We ran r2SCAN on Ag₂Mg₂SeO₆ (#12) and found that its theoretical bandgap energy is 1.31 eV. We ran r2SCAN shifted to the HSE06 gap on SrCaO₂ (#123) and found that its energy at which direct absorption first reaches 1 per micrometre is 5.01 eV, its theoretical absorption onset energy minus bandgap is 0.07 eV, its energy at which direct absorption first reaches 10 per micrometre is 5.56 eV, its direct-transition absorption coefficient α(589 nm) is 0.00 per μm and its maximum theoretical PV efficiency for a 0.5-micrometer-thick absorber (direct absorption only) is 0.0 %.